We ran DFT (PBEsol) on a neutral aluminum vacancy (VAl) (site 1 of 3) in scandium gallium aluminum nitride (ScGa<sub>4</sub>Al<sub>3</sub>N<sub>8</sub>) (Cm) (32-atom cell, from the pure elements) (remark: doubtful: the cell, or its vacuum, may be too small for this result) and found that its ΔE<sub>f</sub> is 8.29 eV.

When a neutral barium vacancy (VBa) in Ba<sub>2</sub>AuAg<sub>3</sub>Sn<sub>4</sub> intermetallic (P-4m2) (30-atom cell, from the pure elements) is calculated with DFT (PBEsol) (remark: doubtful: it relaxed to a cell whose proportions differ from the given one's by over 8%), the ΔE<sub>f</sub> is 3.71 eV.

We ran vdW-DF-cx on a neutral tin vacancy (VSn) in Ge<sub>6</sub>SiSn (R3) (32-atom cell, from the pure elements) (remark: doubtful: it includes the strain energy of another functional's geometry) and found that its ΔE<sub>f</sub> is 1.35 eV.

We ran DFT (PBEsol) on a neutral palladium vacancy (Vac<sub>Pd</sub>) (next to 5 Ge, 3 Ni, 4 Pd and 1 V) in vanadium palladium nickel germanide (VPd<sub>4</sub>Ni<sub>3</sub>Ge<sub>4</sub>) (Amm2) (36-atom cell, from the pure elements) and found that its ΔE<sub>f</sub> is 1.40 eV.

When a neutral tellurium interstitial (Te<sub>i</sub>) in copper telluride (Cu<sub>2</sub>Te) (C2/m) (24-atom cell, Cu-rich) is calculated with DFT (LDA) (remark: doubtful: it includes the strain energy of another functional's geometry), the ΔE<sub>f</sub> is 1.37 eV.

When a neutral tin vacancy (VSn) (site 1 of 2) in C<sub>7</sub>GeSi<sub>6</sub>Sn<sub>2</sub> (R3m) (48-atom cell, from the pure elements) is calculated with r²SCAN+SOC (remark: doubtful: it includes the strain energy of another functional's geometry), the ΔE<sub>f</sub> is 4.22 eV.

We ran r²SCAN+rVV10 on a neutral Ni-on-Rh antisite in TiRh2Ni (P4/mmm) (32-atom cell, from the pure elements) and found that its ΔE<sub>f</sub> is 0.38 eV.

When a neutral tantalum vacancy (VTa) in C<sub>2</sub>N<sub>2</sub>TaTi<sub>3</sub> (R-3m) (32-atom cell, from the pure elements) is calculated with PET-OMAD-S (machine-learned potential), the ΔE<sub>f</sub> is 5.89 eV.

We ran DFT (PBEsol) on a neutral Hf vacancy (14-fold site) in Hf6Zr2Mn (P-62m) (27-atom cell, from the pure elements) and found that its ΔE<sub>f</sub> is 2.54 eV.

We ran r²SCAN+rVV10 on a neutral rubidium vacancy (VRb) (site 1 of 3) in rubidium bismuth fluoride (Rb<sub>3</sub>BiF<sub>6</sub>) (R3) (30-atom cell, from the pure elements) and found that its ΔE<sub>f</sub> is 4.89 eV.

We ran DFT (LDA) on a neutral nickel-on-germanium antisite defect (NiGe) (10-fold site) in nickel germanide (Ni<sub>7</sub>Ge<sub>4</sub>) (P-6m2) (33-atom cell, Ni-rich) (remark: doubtful: it includes the strain energy of another functional's geometry) and found that its ΔE<sub>f</sub> is -0.28 eV.

We ran DFT (r2SCAN) on a neutral oxygen vacancy (VO) (site 1 of 5) in hafnium zirconium oxide (HfZrO<sub>4</sub>) (I4<sub>1</sub>md) (24-atom cell, from the pure elements) and found that its ΔE<sub>f</sub> is 6.31 eV.

When a neutral lithium vacancy (VLi) (4-fold site) in potassium lithium iodide (K<sub>2</sub>Li<sub>3</sub>I<sub>5</sub>) (C2/m) (30-atom cell, from the pure elements) is calculated with PET-OMat-S (machine-learned potential), the ΔE<sub>f</sub> is 2.44 eV.

When a neutral As-on-P antisite in Al2PAs (P-4m2) (32-atom cell, from the pure elements) is calculated with DFT (LDA) (remark: doubtful: it includes the strain energy of another functional's geometry), the ΔE<sub>f</sub> is 0.23 eV.

We ran hybrid DFT (HSE06) on a neutral ruthenium vacancy (VRu) (9-fold site) in Y<sub>3</sub>NbRu<sub>4</sub> intermetallic (P4/mmm) (32-atom cell, from the pure elements) (remark: doubtful: it includes the strain energy of another functional's geometry) and found that its ΔE<sub>f</sub> is 2.38 eV.

When neutral oxygen in an interstitial position (O<sub>i</sub>) in MgLa<sub>2</sub>Y intermetallic (I-4m2) (36-atom cell, from the pure elements) is calculated with hybrid DFT (HSE06) (remark: doubtful: it includes the strain energy of another functional's geometry), the ΔE<sub>f</sub> is -5.72 eV.

When a neutral Al vacancy (site 1 of 2) in TiRu4Al3 (I4/mmm) (32-atom cell, from the pure elements) is calculated with hybrid DFT (HSE06) (remark: doubtful: it includes the strain energy of another functional's geometry), the ΔE<sub>f</sub> is 6.10 eV.

We ran MACE-MPA-0 (machine-learned potential) on a neutral H interstitial in Ti3CuZn2 (P4/mmm) (24-atom cell, from the pure elements) and found that its ΔE<sub>f</sub> is -0.49 eV.

When a neutral sulfur vacancy (VS) (site 6 of 6) in Ag<sub>9</sub>BS<sub>6</sub> (P1) (32-atom cell, from the pure elements) is calculated with DFT (LDA) (remark: doubtful: it includes the strain energy of another functional's geometry), the ΔE<sub>f</sub> is 1.49 eV.

We ran hybrid DFT (HSE06) on a neutral copper vacancy (VCu) (site 2 of 2) in silver copper fluoride (AgCu<sub>4</sub>F<sub>8</sub>) (C2/m) (26-atom cell, from the pure elements) (remark: doubtful: it includes the strain energy of another functional's geometry) and found that its ΔE<sub>f</sub> is -1.09 eV.

When neutral hydrogen in an interstitial position (H<sub>i</sub>) in indium gallium aluminum nitride (In<sub>3</sub>Ga<sub>2</sub>Al<sub>3</sub>N<sub>8</sub>) (Cmm2) (32-atom cell, from the pure elements) is calculated with SCAN (remark: doubtful: it includes the strain energy of another functional's geometry), the ΔE<sub>f</sub> is 1.79 eV.

When a neutral gold-on-tantalum antisite defect (AuTa) (site 1 of 2) in AuC<sub>2</sub>PTa<sub>4</sub> (P-6m2) (32-atom cell, from the pure elements) is calculated with OFR2 (remark: doubtful: it includes the strain energy of another functional's geometry), the ΔE<sub>f</sub> is 5.25 eV.

When a neutral sodium-on-barium antisite defect (NaBa) in Ba<sub>3</sub>Bi<sub>2</sub>Na<sub>3</sub>P (P31m) (27-atom cell, from the pure elements) is calculated with r²SCAN+rVV10, the ΔE<sub>f</sub> is 2.03 eV.

When a neutral yttrium vacancy (VY) (6-fold site) in SeSi<sub>3</sub>Te<sub>3</sub>Y<sub>8</sub> (R-3m) (30-atom cell, from the pure elements) is calculated with optPBE-vdW (remark: doubtful: it includes the strain energy of another functional's geometry), the ΔE<sub>f</sub> is 4.00 eV.

We ran MACE-MPA-0 (machine-learned potential) on a neutral carbon vacancy (VC) (site 2 of 4) in tantalum tungsten carbide (Ta<sub>6</sub>WC<sub>7</sub>) (P-1) (42-atom cell, from the pure elements) and found that its ΔE<sub>f</sub> is 0.14 eV.

We ran rVV10 on a neutral S vacancy (site 1 of 4) in Zr2TiVS8 (P-3m1) (36-atom cell, from the pure elements) and found that its ΔE<sub>f</sub> is 1.84 eV.

When a neutral magnesium vacancy (VMg) in CaMg<sub>4</sub>Ag<sub>2</sub> intermetallic (P4<sub>2</sub>/mnm) (28-atom cell, from the pure elements) is calculated with hybrid DFT (HSE06) (remark: doubtful: it includes the strain energy of another functional's geometry), the ΔE<sub>f</sub> is 1.17 eV.

We ran LAK on a neutral manganese vacancy (VMn) in calcium magnesium manganese selenide (CaMg<sub>2</sub>MnSe<sub>4</sub>) (Fmmm) (32-atom cell, from the pure elements) (remark: doubtful: it includes the strain energy of another functional's geometry) and found that its ΔE<sub>f</sub> is 2.90 eV.

We ran r²SCAN+SOC on a neutral Si vacancy in AuCu4Si (C2/m) (24-atom cell, from the pure elements) (remark: doubtful: it includes the strain energy of another functional's geometry) and found that its ΔE<sub>f</sub> is 0.20 eV.

We ran SCAN+rVV10 on a neutral aluminum-on-palladium antisite defect (AlPd) in Ca<sub>3</sub>Pd<sub>4</sub>Al<sub>4</sub> intermetallic (I-42m) (33-atom cell, from the pure elements) (remark: doubtful: it includes the strain energy of another functional's geometry) and found that its ΔE<sub>f</sub> is 1.69 eV.

When a neutral platinum vacancy (VPt) in Sc<sub>3</sub>Pt<sub>2</sub>Zn<sub>9</sub> intermetallic (C2/m) (28-atom cell, from the pure elements) is calculated with BEEF-vdW (remark: doubtful: it includes the strain energy of another functional's geometry), the ΔE<sub>f</sub> is 2.37 eV.

When a neutral Y vacancy in RbLi2YCl6 (R-3) (40-atom cell, from the pure elements) is calculated with WC (remark: doubtful: it includes the strain energy of another functional's geometry), the ΔE<sub>f</sub> is 13.10 eV.